{"compound": "ferroelectric orthorhombic hafnia", "system": "As interstitial", "method": "r2SCAN with HSE06 band edges", "transition level above valence band (-1/-3) [eV]": 3.90, "transition level below conduction band (-1/-3) [eV]": 2.18}
{"compound": "Ga2GeO5", "space_group": "Pnnm", "system": "O vacancy, site 4g at 0.07 0.14 0, in the growth that favours it most", "method": "r2SCAN with HSE06 band edges", "remark": "further charges may be stable; The perfect crystal gains by a distortion that a defect or a carrier set off in another calculation, so it is probably unstable at 0 K, and these numbers are for the undistorted form", "formation energy with Fermi level at valence band top (charge +2) [eV]": -4.11, "formation energy with Fermi level at valence band top (charge +1) [eV]": -0.76, "formation energy with Fermi level at valence band top (charge 0) [eV]": 2.40}
{"compound": "In4Te3 (tetraindium tritelluride)", "space_group": "#58", "system": "(100) slab, In termination above In and InTe3, from the bulk band edges", "method": "HSE06 hybrid DFT", "electron affinity [eV]": 3.71}
{"compound": "weberite-type La3TaO7", "space_group": "#63", "system": "(001) slab, La2O3 termination above 2 O, from the bulk band edges", "method": "r2SCAN meta-GGA", "ionization potential [eV]": 4.22}
{"compound": "Sr2GaAlSe5", "space_group": "Cmc21", "system": "Mg on Al's site, in the growth that favours it most", "method": "r2SCAN+rVV10 with HSE06 band edges", "remark": "further charges may be stable", "formation energy with Fermi level at valence band top (charge +1) [eV]": 0.58, "formation energy with Fermi level at valence band top (charge 0) [eV]": 0.24, "formation energy with Fermi level at valence band top (charge -1) [eV]": 0.63}
{"compound": "CaCu2Ge2", "space_group": "#139", "system": "(101) slab, Cu termination above Ge", "method": "r2SCAN meta-GGA", "work function [eV]": 4.89}
{"compound": "Ag2W2O7 (silver ditungstate)", "space_group": "#2", "system": "N substitutional on O, 2i site at (0.11, 0.14, 1.0)", "method": "r2SCAN with HSE06 band edges", "zero phonon line (electron capture at charge 0) [eV]": 1.88, "relaxation energy (electron capture at charge 0) [eV]": 0.31, "mean phonon energy (electron capture at charge 0) [meV]": 58, "lower bound on the Huang Rhys factor (electron capture at charge 0)": 5.4, "classical barrier to nonradiative capture (electron capture at charge 0) [eV]": 1.96, "emission peak if radiative (electron capture at charge 0) [eV]": 1.57}
{"compound": "β-magnesium diphosphate", "space_group": "#12", "system": "vacancy on the O sublattice, Wyckoff position 2c at (0, 0, 0.5), growth conditions giving the defect its lowest formation energy", "method": "r2SCAN with HSE06 band edges", "remark": "further charges may be stable", "formation energy with Fermi level at valence band top (charge +2) [eV]": -4.82, "formation energy with Fermi level at valence band top (charge 0) [eV]": 0.69}
{"compound": "TbMoO4F", "space_group": "#14", "system": "(001) slab, O termination above F (out of OF), O (out of OF) and Mo", "method": "r2SCAN meta-GGA", "remark": "4f levels left out", "computed gap at face [eV]": 4.02}
{"compound": "Rb5LiO2Te", "space_group": "#123", "system": "F substitutional on Te", "method": "r2SCAN+rVV10 with HSE06 band edges", "remark": "further charges may be stable", "unpaired electrons (charge +1)": 0.00, "unpaired electrons (charge 0)": 1}
{"compound": "Li2Sr3", "space_group": "#136", "system": "(100) slab, half a layer of Sr termination above 2 Li", "method": "r2SCAN meta-GGA", "surface energy [J/m2]": 0.43}
{"compound": "C6H4Ag2N2O5", "space_group": "#14", "system": "vacancy on the N sublattice, 4e site (0.26, 0.2, 0.68), in equilibrium with the decomposition products of the host", "method": "r2SCAN+rVV10 with HSE06 band edges", "remark": "further charges may be stable", "formation energy with Fermi level at valence band top (charge -1) [eV]": 2.32}
{"compound": "InAsS", "space_group": "#11", "system": "(10-1) slab, S termination above As", "method": "r2SCAN+rVV10", "surface energy [J/m2]": 0.46}
{"compound": "NbFeAs", "space_group": "#62", "system": "(100) slab, Nb termination above Fe", "method": "r2SCAN meta-GGA", "moment within spheres of topmost atoms (Fe) [μB]": 2.66}
{"compound": "Pb3O4 (lead(II,IV) oxide)", "space_group": "#55", "system": "(100) slab, 2 O termination above 3 Pb", "method": "r2SCAN meta-GGA", "surface energy [J/m2]": 0.32}
{"compound": "CuMg2GaS4", "space_group": "#121", "system": "(110) slab, CuGaS2 termination above Mg2S2, from the bulk band edges", "method": "r2SCAN meta-GGA", "electron affinity [eV]": 3.81}
{"compound": "Ba2AsSe3Br", "space_group": "#62", "system": "vacancy on the Se sublattice, crystallographic site 8d, x/a = 0.21, y/b = 0.0, z/c = 0.42", "method": "DD-RSH-CAM", "remark": "further charges may be stable", "transition level above valence band (+2/+1) [eV]": 1.08, "transition level below conduction band (+2/+1) [eV]": 2.09, "transition level above valence band (+1/0) [eV]": 1.42, "transition level below conduction band (+1/0) [eV]": 1.75}
{"compound": "zinc-blende GaAs", "space_group": "F-43m", "system": "Pt on Ga's site", "method": "r2SCAN with HSE06 band edges", "remark": "further charges may be stable", "zero phonon line (hole capture at charge -1) [eV]": 0.73, "relaxation energy (hole capture at charge -1) [eV]": 0.15, "mean phonon energy (hole capture at charge -1) [meV]": 20, "lower bound on the Huang Rhys factor (hole capture at charge -1)": 7.5, "classical barrier to nonradiative capture (hole capture at charge -1) [eV]": 0.56, "emission peak if radiative (hole capture at charge -1) [eV]": 0.58}
{"compound": "MgAgAs-type hafnium nickel tin", "system": "N substitutional on Sn, optimal growth conditions for forming the defect", "method": "r2SCAN with HSE06 band edges", "remark": "further charges may be stable", "formation energy with Fermi level at valence band top (charge +1) [eV]": 5.69, "formation energy with Fermi level at valence band top (charge 0) [eV]": 5.73, "formation energy with Fermi level at valence band top (charge -1) [eV]": 5.94, "formation energy with Fermi level at valence band top (charge -3) [eV]": 7.11}
{"compound": "Y4Zr3O12", "space_group": "#1", "system": "(10-2) slab, 3 O termination above 2 O, from the bulk band edges", "method": "r2SCAN meta-GGA", "electron affinity [eV]": 1.51}
{"compound": "CrVO4-type titanium(III) phosphate", "space_group": "#63", "system": "(110) slab, P termination above O", "method": "r2SCAN+U", "surface energy [J/m2]": 1.28}
{"compound": "YCuOTe", "space_group": "#129", "system": "(001) slab, half a layer of Cu termination above Te, from the bulk band edges", "method": "r2SCAN meta-GGA", "ionization potential [eV]": 4.78}
{"compound": "Li8N2Se", "space_group": "I41md", "system": "Si on N's site", "method": "r2SCAN with HSE06 band edges", "remark": "further charges may be stable", "transition level above valence band (+3/0) [eV]": 1.44, "transition level below conduction band (+3/0) [eV]": 1.56, "transition level above valence band (0/-1) [eV]": 2.25, "transition level below conduction band (0/-1) [eV]": 0.75}
{"compound": "K4P2S6·4H2O", "space_group": "#14", "system": "(010) slab, K termination above KS, from the bulk band edges", "method": "r2SCAN meta-GGA", "ionization potential [eV]": 4.72}
{"compound": "RbAu5", "space_group": "#191", "system": "(11-21) slab, Au termination above RbAu4", "method": "r2SCAN meta-GGA", "work function [eV]": 3.95}
{"compound": "W3Se4S2", "space_group": "#187", "system": "N substitutional on S, optimal growth conditions for forming the defect", "method": "r2SCAN+rVV10 with HSE06 band edges", "remark": "The perfect crystal gains by a distortion that a defect or a carrier set off in another calculation, so it is probably unstable at 0 K, and these numbers are for the undistorted form", "formation energy with Fermi level in mid gap [eV]": 1.20}
{"compound": "SiAsTe3", "space_group": "#148", "system": "neutral vacancy on the As sublattice, As-rich conditions", "method": "r2SCAN+rVV10", "formation energy [eV]": 0.89}
{"compound": "Tb6CoTe2", "space_group": "#26", "system": "(001) slab, half a layer of Tb termination above Tb and Te", "method": "r2SCAN+rVV10", "work function [eV]": 2.97}
{"compound": "ordered In0.25Al0.75N", "space_group": "#8", "system": "C substitutional on N, 2a (0.69, 0, 0.69)", "method": "r2SCAN with HSE06 band edges", "emission width at 300 K (electron capture at charge 0) [eV]": 0.59}
{"compound": "MgRuSn4", "space_group": "#140", "system": "(001) slab, half a layer of Mg termination above 2 Sn", "method": "r2SCAN meta-GGA", "work function [eV]": 3.70}
{"compound": "Ba7SrTi8O24", "space_group": "#107", "system": "(100) slab, half a layer of Ti8O16 termination above Ba7SrO8, from the bulk band edges", "method": "HSE06 hybrid DFT", "electron affinity [eV]": 2.84}
{"compound": "KZnBe3F9", "space_group": "#188", "system": "(11-20) slab, F termination above half a layer of Be2F4, F, Be and 4 F", "method": "r2SCAN meta-GGA", "outer atoms move out from slab middle (F) [Å]": 0.75}